vacancy of Se in free-standing monolayer WSSe (Janus 2H) by r2SCAN+rVV10 (remark: such values missed their lab check) -> (−/0) acceptor level above the valence band 1.64 eV, (−/0) acceptor level below the conduction band 0.21 eV, CTL (0/-1) w.r.t. vacuum -4.03 eV
Se vacancy in free-standing monolayer 2H-WSe2 under 4% biaxial tensile strain by r2SCAN+rVV10+SOC (remark: such values missed their lab check) -> (−/0) acceptor level above the valence band 1.14 eV, (−/0) acceptor level below the conduction band -0.18 eV, CTL (0/-1) w.r.t. vacuum -4.12 eV
diamond cubic Si, C_Si-Cu_i associate, net spin 0 μB at charge +1 and 1 μB at charge 0 by DD-r2SCAN (remark: one charge is never the lowest (negative U); the pair isn't bound at some charges) -> (0/+) donor level above the valence band 0.92 eV, (0/+) donor level below the conduction band 0.23 eV
wurtzite GaN, Cr_Ga center, in its lowest form at each charge by DFT-HSE06 (remark: not checked against measurements) -> (−/0) acceptor level above the valence band 3.04 eV, pressure coefficient of ε(0/-1) − E_V 19 meV/GPa, pressure dependence of the (0/-1) level depth below E_C, d(E_C − E_T)/dP 19 meV/GPa
monoclinic HfO2 (space group P21/c), W on Hf's site next to interstitial H, in its lowest form at each charge by DFT-HSE06 (remark: not checked against measurements) -> (−/0) acceptor level above the valence band 4.67 eV, pressure coefficient of ε(0/-1) − E_V 35 meV/GPa, pressure dependence of the (0/-1) level depth below E_C, d(E_C − E_T)/dP -34 meV/GPa
oxygen interstitial (O_i) in amorphous In-Ga oxide with In:Ga = 1:5, at a site where it rests at charge 0 as a peroxide ion, with O bonded to Ga at 1.88 Å, Ga at 1.96 Å, and O bonded to Ga at 1.87 Å by DFT-HSE06 (remark: a learned potential made the glass; not checked against measurements, and a related check on crystals missed; one site in one model) -> (2−/0) transition level above the valence band 1.59 eV
interstitial O in amorphous In-Zn oxide (In:Zn = 1:1), at a site where it rests at charge 0 as a peroxide ion, with O bonded to Zn at 2.16 Å, In at 2.18 Å, In at 2.30 Å, and O bonded to Zn at 2.16 Å, In at 2.16 Å, In at 2.39 Å by DFT-r2SCAN (remark: a learned potential made the glass; not checked against measurements, and a related check on crystals missed; one site in one model) -> (2−/0) transition level above the valence band 0.41 eV
tetragonal PbTiO3 (space group P4mm), Mo on Ti's site by G₀W₀@r2SCAN + r2SCAN relaxation energies (remark: less sure for a partly filled d or f shell; the host's gap is unsure; not converged with the cell's size; not checked against measurements) -> (+/2+) double donor level above the valence band 2.04 eV